First-principles data

| crystal | symmetry | case | functional | remark | result |
|---|---|---|---|---|---|
| CeIrSn | P-62m | Ag substituting for Ir (next to 3 Ce and 6 Sn), 1 in 9 | PBEsol | doubtful | net spin moment of the cell 2.841 μB |
| SrIn₂I₄ (100) surface | C2/m | film 12.2 angstroms in thickness | r2SCAN+D4 | - | electron affinity 3.1 eV |
| Mn2Fe9Co5 | P4/mmm | neutral Mn vacancy (site 2 of 2), 32-atom cell | r2SCAN | - | mean outward shift of the defect site's first shell of neighbours -0.121 Å; largest shift of a host atom 0.121 Å |
| Ta2WS5Se | Cm | - | rVV10 | without LO-TO splitting | highest zone-center phonon 377 cm⁻¹ |
| InGa3 | - | (100) film, about 8 Å thick ({110} on the underlying tetragonal axes) | PBEsol | - | density of states within about 0.2 eV of the Fermi level 0.401 states/eV per atom |
| AsNbO₄ | P1̄ | - | MS-B86bl | - | hole mass (harmonic mean over directions) 1.704 m_e |
| Sc₂CF₂ | P3̄m1 | 2D sheet, 2-layer-thick film | HSE06+D3 | - | theoretical band gap 1.9 eV |
| TaAu₂Cu | P4mm | - | PET-OMAD-S (machine-learned potential) | - | shear modulus (Hill average) 40.29 GPa; Young's modulus (Hill average) 112.2 GPa; elastic constant C11 207.1 GPa; elastic constant C12 157.5 GPa; elastic constant C13 155.9 GPa; elastic constant C33 202.9 GPa |
| iron(II) pyrophosphate (Fe₂P₂O₇) | C2/m | - | optPBE-vdW | - | largest spin moment on one atom 3.612 μB |
| Sr₃InAlSi₂ (010) surface | Imm2 | film 9.5 angstroms in thickness | LDA | doubtful: it includes the strain energy of another functional's geometry | surface energy 1.0 J/m² |
| silicon disulfide (SiS₂) | P2₁/c | Ga replacing Si (Ga_{Si}), site fraction 1/12 | HSE06+D3(BJ) | - | theoretical widest gap near the Fermi level 3.131 eV; theoretical gap between filled and empty levels 0.574 eV; net spin moment of the cell 1 μB; largest spin moment on one atom 0.457 μB |
| La7Ir3 | P63mc | neutral H interstitial, 40-atom cell, La-rich | PET-OMAD-S (machine-learned potential) | - | formation energy -1.1 eV |